wurtzite Al0.75Sc0.25N with Y on 2.08% of the cation sites, stress-free, one quasi-random Al35Sc12YN48 cell, single domain by DFT-HSE06 (remark: not checked against measurements) → elastic stiffness C<sub>11</sub> 325 GPa, elastic stiffness C<sub>12</sub> 146 GPa, elastic stiffness C<sub>13</sub> 129 GPa, elastic stiffness C<sub>33</sub> 243 GPa, elastic stiffness C<sub>44</sub> 104 GPa
polar orthorhombic (Pca21) HfO2, (101) film at +3% biaxial strain, single domain, axis 1 the long one and 3 along the polarization as counted from fluorite by DFT-r2SCAN (remark: not checked against measurements) → elastic stiffness C<sub>11</sub> 115 GPa, elastic stiffness C<sub>22</sub> 341 GPa, elastic stiffness C<sub>33</sub> 349 GPa, elastic stiffness C<sub>23</sub> 68 GPa, elastic stiffness C<sub>13</sub> -8 GPa, elastic stiffness C<sub>12</sub> -12 GPa
gaseous CuF(OH), name: fluoro(hydroxo)copper by B2GP-PLYP-D3(BJ)//ωB97X-D3(BJ) (remark: not checked against measurements; the double hybrid and the other functionals disagree) → vertical first electron affinity 3.60 eV, AEA 3.70 eV
cubic InP [F-43m, no. 216], substitutional Li impurity at the In site, defect charge -2, conc. 1E20 cm-3, temp. 300 K, relaxation-time approx., w/o free-carrier scattering by HSE06 (partly with r2SCAN force constants) + T-matrix and Boltzmann transport (remark: the same calculation in r2SCAN missed its lab check on dopants that give free carriers; the defect's scattering is probably a little low; the change in the bonds probably reaches beyond the atoms calculated) → 50% accumulation frequency of the lattice thermal conductivity 1.1 THz, phonon MFP Λ at κ<sub>cum</sub>/κ<sub>L</sub> = 50% 520 nm
otherwise clean Si(001)-2×1, reaction H* + H* → H2(g) (recombinative desorption) at the two atoms of one dimer (Ge-H and Ge-H), 2.36 nm² cell by HSE06-D3(BJ)//r2SCAN+rVV10 (remark: r2SCAN+rVV10 missed its lab check on barriers; a higher saddle may lie on the way; other bonds change too; the surface rearranged as it relaxed) → activation energy E<sub>a</sub> 2.03 eV, ΔE‡_rev (adsorbed products) 0.85 eV
the reaction SiH(CH3)3* → Si(CH3)3* + H* on Cu(111) by harmonic transition-state theory on RPBE//rev-vdW-DF2 (remark: the reactant is unbound in this method, so this means little) → log10(k<sub>f</sub>/s⁻¹) at 200 °C 6.9, log10(k<sub>f</sub>/s⁻¹) at 300 °C 7.8, log10(k<sub>f</sub>/s⁻¹) at 400 °C 8.4
unsupported (111) nanosheet comprising 6 cationic layers of orthorhombic Pca21-ZrO<sub>2</sub>, uncapped clean surfaces, c-axis polar by LDA on r2SCAN+rVV10 geometries (remark: not checked against measurements; includes the effect of the field from its faces' net charge) → slab energy in excess of the bulk crystal divided by the total area of both surfaces 1.565 J m-2, energy measured from that of the bulk P21/c monoclinic structure 412.5 meV per cation
indium zinc oxide (amorphous, 2 In per 1 Zn), O atom (bonded to 3 In; 2.56 Å from the defect) at an O vacancy holding one H (charge -1; as H on metal; the missing O was bonded to 3 In; nearest metals In at 1.5 Å, In at 2.1 Å, In at 2.4 Å, Zn at 2.4 Å and In at 3.6 Å) by HSE06 on r2SCAN geometries (remark: such values missed their lab check; a learned potential made the glass; it may ionize in a larger cell; metals trap two of the electrons, and in HSE06 such forms are almost never as stable as charge +1; includes a lasting rearrangement of the glass) → C_Q(¹⁷O) 5.86 MHz